Computed values

compound, space group, case, theory, remark, result
Mo₃WS₄Te₄, "Pmm2, orthorhombic", "neutral vacant S site (VS) (next to 3 Mo), 24-atom cell", r2SCAN+rVV10, -, mean outward displacement of first-shell atoms from the defect site -0.026 Å; largest displacement of a host atom 0.075 Å
Hg₂MgTe₃, "Cc, monoclinic", -, PBEsol, doubtful: the gap is so narrow that the bands may be inverted, electron band mass 0.03 m_0
Bi₃Ba₅O, "Fmmm, orthorhombic", "neutral vacant O site (VO), 36-atom cell", PBEsol, -, average DOS within approximately ±0.4 eV of the Fermi level 0.255 states/eV per atom
Al₂Pd₄TiHf, "P6̄m2, hexagonal", "Ge on the Al site (GeAl), 1 in 8", PET-OMat-S (machine-learned potential), -, ΔE_sub 0.52 eV
Ga₁₀Fe₂TaHf, "I4/mmm, tetragonal", -, PBEsol+DMFT, -, largest long-lived d-shell local moment in the paramagnetic state 0.243 μB; maximum short-time (τ = 0) d-shell moment 1.696 μB; quasiparticle mass renormalisation 1.195
YGe3, Cmcm, "(100) surface, 6.0 Å film", PBEsol, -, specific surface energy 1.34 J/m²
Al₂Ni₄TiSc, "P4/mmm, tetragonal", "In on the Al site (InAl) (14-fold site), 1 in 8", LDA, -, average DOS within approximately ±0.4 eV of the Fermi level 0.680 states/eV per atom
β-W, -, "substitutional Na (NaW) (14-fold site), 1 in 32", r2SCAN+SOC, -, average DOS within approximately ±0.4 eV of the Fermi level 0.389 states/eV per atom
wurtzite-stannite HgCu₂SiS₄, -, "Pt on the Hg site (PtHg), 1 in 4", r2SCAN+D3(BJ)-ATM+SOC, doubtful: it includes the strain energy of another functional's geometry, ΔE_sub 1.24 eV
Sn₄TeS₇, "P3m1, trigonal", -, r2SCAN+D3(BJ), -, E_form -0.52 eV per atom
Ni₄NbTa₃Si₄, "Pm, monoclinic", -, r2SCAN, -, E_form -0.72 eV per atom
HfTaV2S8, P2/m, "sheet, 1 layer", rev-vdW-DF2, -, average DOS within approximately ±0.2 eV of the Fermi level 0.516 states/eV per atom; spin polarization P close to the Fermi level 45.51 %; largest local magnetic moment (spin contribution) 1.109 μB
Zn₂Sc₂O₅, "P3̄m1, trigonal", "neutral vacant Zn site (VZn), 36-atom cell", HSE06, "doubtful: the k-mesh, or the interpolation on it, may be too coarse", computed HOMO-LUMO energy gap ΔEHL 0.120 eV
MoNbTi, "P3m1, trigonal", "Mn on the Mo site (MnMo), 1 in 9", HISS, -, average DOS within approximately ±0.4 eV of the Fermi level 0.718 states/eV per atom
Ta₃S₄, "P6₃/m, hexagonal", "Cl on the S site (ClS) (6-fold site), 1 in 16", r2SCAN, -, average DOS within approximately ±0.4 eV of the Fermi level 0.340 states/eV per atom
Y4SbAsSe2, P2/m, "Ge substituting for As, 1 in 4", r2SCAN, -, average DOS within approximately ±0.4 eV of the Fermi level 0.330 states/eV per atom